According to r2SCAN, PtHfS4 [I4_1md, no. 109] has a DOS within ~0.4 eV of E_F of 0.325 states/eV per atom.